Simulation summary

At the optB88-vdW//rev-vdW-DF2 level, Al(N(CH3)2)* + H* → Al* + HN(CH3)2* on Al/Sc-terminated Al3Sc(111) (remark: this method puts whole depositions too far uphill) shows a reaction energy (each species adsorbed separately) of 0.10 eV.

According to RPBE on rescaled r2SCAN geometries, vacancy-trapped hydrogen in Re [P63/mmc] (H coordinated by 3 Re) has a binding energy of interstitial H to the vacancy (positive if they attract, without zero-point energy) of 0.42 eV and a binding energy of interstitial H to the vacancy (positive if they attract, with zero-point energy from r2SCAN) of 0.38 eV.

According to rev-vdW-DF2//r2SCAN+rVV10, PCl3 on an unpassivated Ge(100) wafer surface, p(2×2) with buckled dimers (adsorbed without dissociation, 0.78/nm²) (remark: the same calculation in r2SCAN+rVV10 missed its lab check; at best metastable, as a reacted form is lower in r2SCAN+rVV10) has an adsorption energy (negative if bound) of -0.72 eV.

According to r²SCAN, GaAs [F-43m] (uniaxial tension along [100] superimposed on a constant hydrostatic pressure of 4 GPa, other stress components relaxed, stress and strain relative to the hydrostatic state) has a distance between the Ga-As neighbours that the load stretches most (at 0% tensile strain) of 2.415 Å, a distance between the Ga-As neighbours that the load stretches most (at 1% tensile strain) of 2.418 Å, a distance between the Ga-As neighbours that the load stretches most (at 2.5% tensile strain) of 2.423 Å, a distance between the Ga-As neighbours that the load stretches most (at 5% tensile strain) of 2.432 Å, a distance between the Ga-As neighbours that the load stretches most (at 7.5% tensile strain) of 2.443 Å and a distance between the Ga-As neighbours that the load stretches most (at 10% tensile strain) of 2.455 Å.

According to r2SCAN ΔSCF, an O atom (of a hydroxyl; neighbours Zn at 2.00 Å (which has 4 O), In at 2.17 Å (5 O); H at 0.970 Å; 0.97 Å from the defect) at interstitial H (charge +1; as a hydroxyl; nearest metals Zn at 2.4 Å, Ga at 2.5 Å, In at 2.8 Å, In at 2.9 Å and Zn at 2.9 Å) in a-InGaZnO4 (remark: a learned potential made the glass; includes a lasting rearrangement of the glass; without the cell's charged background, about 0.2 eV higher per unit of positive charge) has a core-level O 1s binding-energy shift (relative to its element's mean in the defect-free film) of 1.32 eV.

At the rev-vdW-DF2//r2SCAN+rVV10 level, the reaction Hf(NMe2)4 → C8H23HfN4* + H* (by C-H scission; Hf(NMe2)4 = tetrakis(dimethylamido)hafnium) at a full inhibitor layer of trichloro(propyl)silane (bound by Si(nPr)Cl3 → SiC3H7Cl* + 2 Cl*; 1.3 per nm²) on Ru(0001) (clean surface) (cell footprint 1.57 nm²) (remark: not checked against measurements) shows a transition-state energy (relative to the separated reactants) of -0.93 eV, an activation barrier (from the adsorbed state) of 0.40 eV, a shift of the transition-state energy by the inhibitor (inhibited less uninhibited surface, each at its best site) of 1.90 eV and a reaction energy (from the separated reactants to the adsorbed products) of -1.72 eV.

At the HSE06 (partly with r2SCAN force constants) + T-matrix and Boltzmann transport level, a vacant O lattice site in m-HfO2 (O site with CN = 4, charge q = 0, directional average) (remark: the same calculation in r2SCAN missed its lab check; the host's anharmonic force constants fit less well than usual; a lower structure may have been missed; this charge state may not be the stable one) shows a threshold defect concentration (lowering the lattice thermal conductivity at 300 K by 10%) of 2e+20 cm⁻³.

According to r2SCAN+rVV10//rev-vdW-DF2, cyclo[CCH2CH2CHCHCH2CH2CH](ads) → cyclo[CCH2CH2CHCHCHCH2CH](ads) + H(ads) on the Al-terminated (001) surface of θ-CuAl2 (remark: the same calculation in rev-vdW-DF2 missed its lab check) has an activation barrier from the adsorbed reactant of 1.35 eV.

At the r²SCAN level, an O atom (bonded to 2 In and 2 Zn; to 2 In, 1 Ga and 1 Zn without the defect; 2.80 Å from the defect) at an O vacancy holding one H (charge -1; as H on metal; the missing O was bonded to 2 Ga and 1 Zn; nearest metals Zn at 1.7 Å, Ga at 1.8 Å, Ga at 2.6 Å, Zn at 2.9 Å and In at 3.2 Å) in amorphous In-Ga-Zn-O (In:Ga:Zn = 2:1:2) (remark: such values missed their lab check; a learned potential made the glass; it may ionize in a larger cell; metals trap two of the electrons, and in HSE06 such forms are almost never as stable as charge +1; includes a lasting rearrangement of the glass) shows a quadrupole coupling C_Q of ¹⁷O of 1.89 MHz and a field-gradient asymmetry η of 0.37.

According to HISS + transition-state theory with a kT/h prefactor, missing O atom near the interface of amorphous Al2O3 with amorphous InGaZnO4 (1.5 Å into the amorphous InGaZnO4 from interface 1, total charge +2, reaction: H in the O vacancy + H on a nearby anion → the vacancy + H2) (remark: one path at one site in one model; not checked against measurements) has a log10 of the zero-point-corrected forward rate per second (at 125 °C) of -4.1 and a log10 of the zero-point-corrected forward rate per second (at 400 °C) of 3.1.

At the scalar-relativistic ωB97M-V level, a single gas-phase pair of neutral Li and Bi atoms (lowest state identified, spin-unrestricted SCF) (remark: unlike r2SCAN's) shows a net number of unpaired spins (1.6 Å apart) of 0.00.

According to r²SCAN, a suspended (001)-oriented film, 0.43 nm in thickness, of TiSi2 [Fddd] (slab of 2 atomic planes, indexed with a shortest and c longest) (remark: this method missed its lab check on elements' work functions) has a work function of 3.90 eV.

According to r2SCAN+rVV10, a B1-SrO/B1-BaO (110) superlattice (alternating 2 and 1 cation planes, zero stress) (remark: not checked against measurements) has an energy relative to 0.667 rock-salt SrO + 0.333 rock-salt BaO of 49.2 meV per formula unit.

At the LC-ωPBE-D3(BJ)/SMD//B3LYP-D4 level, the rupture of the Si–N linkage of SiF3–NHSiH3 (a molecular model of silicon nitride) on reaction with the F⁻ ion in water (no further explicit waters, etchant at 1 mol/L, associative path) (remark: this method missed its lab check; the change with temperature is unreliable; rough, as its top isn't a saddle; with so few waters the separated reactants lie too high, so the etchant seems too reactive; ωB97M-V's Si-N barriers are far below those from measured etch rates) shows a log10 of the Eyring rate per bond in s⁻¹ (80 °C, 1 mol/L of etchant) of -21.8.

At the HSE06 (relaxed in HSE06) level, an O vacancy with two H inside, in amorphous InGaO (cation ratio In:Ga = 1:5) (mean of the values at the individual sites) (remark: a learned potential made the glass; not checked against measurements) shows a lowest single-hop barrier (charge 0, H moves among the metals) of 0.99 eV, a lowest single-hop barrier (charge 0, from two H on metals to one H on metal and a hydroxyl) of 1.24 eV and a lowest single-hop barrier (charge 0, from two H on metals to H2) of 1.54 eV.

At the B3LYP-D4/C-PCM level, the fourth transition state in the aqueous cleavage of the Ge-O bond of Ge(OH)2F-OGe(OH)3 (a cluster model of GeO2) by F⁻ (3 further explicit waters, etchant at 1 mol/L, associative path; at this point: Ge-O breaks) shows a Ge-O distance (bond to the leaving group) of 2.818 Å and a magnitude of the imaginary frequency of 31 cm-1.

According to r2SCAN with semicore states, a Zn atom (bonded to 4 O at 1.94 to 1.99 Å) in amorphous In-Ga-Zn-O (In:Ga:Zn = 3:1:2) (pristine, quenched model 4) (remark: such values missed their lab check; a learned potential made the glass) has a quadrupole coupling C_Q of ⁶⁷Zn of 11.7 MHz.

At the harmonic transition-state theory on RPBE//rev-vdW-DF2 level, *CH3C(N)NC(CH2)CHO + *O → *CH3C(N)NC(CH2)CO + *OH on Cu(111) shows a log10 of the forward rate constant in s⁻¹ (200 °C, per site at unit coverages) of 5.1, a log10 of the forward rate constant in s⁻¹ (300 °C, per site at unit coverages) of 6.6, a log10 of the forward rate constant in s⁻¹ (400 °C, per site at unit coverages) of 7.6 and a log10 of the backward rate constant in s⁻¹ (300 °C, per site at unit coverages) of 4.8.

At the B2GP-PLYP-D3(BJ)//ωB97X-D3(BJ) level, F⁻ production by DEA to gas-phase TiF(OH) with Ti(OH) as the neutral fragment (remark: not checked against measurements; a ground state's spin is unsure) shows a thermochemical threshold energy at 0 K of 3.30 eV.

At the r2SCAN+rVV10 level, the band of the antisymmetric C-H stretch of CH3 bonded to N (the lower in wavenumber of 2 such; 4 modes per cell) at the reacting site before the step O-H* + O-Hf(C5H5)(NMe2)2* → (O)2Hf(C5H5)(NMe2)* + HNMe2 (earlier: HfCp(NMe2)3 binds at O-H and loses NMe2 as HNMe2) on a-SiO2 terminated by OH at an areal density of 4.1 nm⁻² (cell covering 1.5 square nanometres) (remark: such values missed their lab check in r2SCAN+rVV10; one small patch, and a learned potential made the glass) shows a harmonic wavenumber of the band's lowest mode of 3006 cm-1 and a harmonic wavenumber of the band's highest mode of 3014 cm-1.

At the r²SCAN level, an extra Rh atom in FSG dielectric (SiOF) (7% F) (net charge +1, mean of per-cell minimum-energy sites) (remark: this method missed its lab check; the glass is a bond-switching model) shows a distance from Rh to its nearest atom of 2.33 Å.

According to r2SCAN+rVV10, adsorbed WF6 on clean Cu2O(111) (adsorbed without dissociation, 0.81/nm²) has a deformation energy of the surface of 1.24 eV, a deformation energy of the adsorbate of 3.46 eV, an interaction energy of the deformed adsorbate and surface of -6.10 eV and a nonlocal dispersion term of the adsorption energy of -0.43 eV.

At the harmonic transition-state theory on rev-vdW-DF2 level, the CHOH* ⟶ COH* + H* dissociation on the mixed Ru/Si-terminated (110) facet of RuSi (CsCl type) (remark: this method missed its lab check on barriers) shows a log10 of the forward rate constant in s⁻¹ (200 °C) of 7.0, a log10 of the forward rate constant in s⁻¹ (300 °C) of 7.9, a log10 of the forward rate constant in s⁻¹ (400 °C) of 8.7 and a log10 of the backward rate constant in s⁻¹ (300 °C, per site at unit coverages) of 8.1.

According to PBEsol on HSE06 geometries, the point defect V(Si) in zircon (ZrSiO4) (charge -3, spin 1/2, about Cs symmetry, nucleus: Zr with 8 O at 2.06 to 2.27 Å, 2.06 Å from the atom with the most spin) (remark: this charge is never the stable one) has a net spin on the atom (in its Voronoi cell) of -0.004 electrons.